Within HSE06 hybrid DFT, rhombohedral In2C3N6 in R-3c is found to have a calculated min. direct gap of 3.37 eV.